DFT results

formula  symmetry  system  theory  remark  result
HfMoSn2S8  C2/m  +1.5% biaxial strain in the (010) plane  TM  -  density of states within about 0.4 eV of the Fermi level 0.453 states/eV per atom; energy relative to the unstrained cell 2.240 meV/atom; mean in-plane stress, positive in tension 1.366 GPa
monoclinic Be2Zn2Te3S  No. 8  -  r2SCAN  -  calculated band gap 1.8 eV
hexagonal PtNi5  No. 187  -  HSE06  doubtful: the cell isn't fully relaxed  net moment 0.9 μB per atom
cubic Na2AgSn  No. 216  -  PET-OMAD-S (machine-learned potential)  without LO-TO splitting  top optical phonon 197 cm⁻¹